First-principles data

[LAK on r²SCAN geometries] amorphous-phase In2O3, metal atom (of those within 4 Å) whose 1s level changes most at an O vacancy (charge +2) (remark: such values missed their lab check, which had only other elements; a learned potential made the glass; some sites aren't minima in HSE06; some sites include a lasting rearrangement of the glass): ¹¹⁵In NMR quadrupolar coupling magnitude abs(C_Q), averaged over 29 In sites = 254 MHz, ¹¹⁵In nuclear quadrupole coupling constant C_Q (absolute value, minimum over 29 indium sites) = 107 MHz, magnitude of the ¹¹⁵In NQCC C_Q, highest of 29 In-occupied sites = 379 MHz, ¹¹⁵In C_Q magnitude std. dev. (1σ, 29 In sites) = 73 MHz, average absolute ¹¹⁵In quadrupole coupling constant C_Q for the 6 sites where In is bonded to 4 O = 269 MHz, average absolute ¹¹⁵In quadrupole coupling constant C_Q for the 21 sites where In is bonded to 5 O = 261 MHz
[HSE06 on r²SCAN geometries] amorphous InGaZnO4 of low density (5.24 g/cm³), metal atom (of those within 4 Å) whose 1s level changes most at interstitial H (charge +1) (remark: such values missed their lab check, which had only other elements; a learned potential made the glass; most sites include a lasting rearrangement of the glass): ¹¹⁵In NMR quadrupolar coupling magnitude abs(C_Q), averaged over 7 In sites = 261 MHz, ¹¹⁵In nuclear quadrupole coupling constant C_Q (absolute value, minimum over 7 indium sites) = 157 MHz, magnitude of the ¹¹⁵In NQCC C_Q, highest of 7 In-occupied sites = 378 MHz, ¹¹⁵In C_Q magnitude std. dev. (1σ, 7 In sites) = 64 MHz